DFT results

Within DFT-r2SCAN, CsTlNiSe2 [Imm2] is found to have a ΔHf of -0.66 eV per atom.
Within revTPSS, Ti₃Te₂Se [#155] (remark: doubtful: it includes the strain energy of another functional's geometry) is found to have a ΔHf of -0.86 eV per atom.